cubic Mo (Im-3m, No. 229), substitutional-interstitial Cu-H pair (Cu on the Mo site), supercell size: 108 sites | r2SCAN (remark: not checked against measurements) | binding energy (of the most stable configuration found, positive if they attract): 0.405 eV
amorphous ternary oxide containing indium and zinc in a mole ratio of 1 to 3, Zn atom (bonded to 4 O; 2.41 Å from the defect) at an O vacancy with one H 3.7 Å away (charge -1; as H on metal; the missing O was bonded to 4 Zn; the metals nearest to the vacant site are Zn at 1.3 Å, Zn at 1.7 Å, Zn at 1.7 Å, Zn at 2.8 Å and In at 3.3 Å) | LAK on r2SCAN geometries (remark: such values missed their lab check; a learned potential made the glass; it may ionize in a larger cell; metals trap two of the electrons, and in HSE06 such forms are almost never as stable as charge +1; includes a lasting rearrangement of the glass) | quadrupole coupling C_Q of ⁶⁷Zn: 31.7 MHz